We ran r2SCAN+rVV10 on a surface Mo atom (bonded to 10 Mo, and to S of the adsorbate; level with the adsorbate-free surface's top heavy atom; one of 2 alike) beside intact adsorbed BuSH on clean Mo(110) surface (areal coverage of 0.89 per square nanometer) (remark: at best metastable, as a reacted form is lower) and found that its shortest bond length Mo-Mo is 2.68 Å, its longest bond length Mo-Mo is 3.17 Å and its bond length Mo-S (to the adsorbate) is 2.42 Å.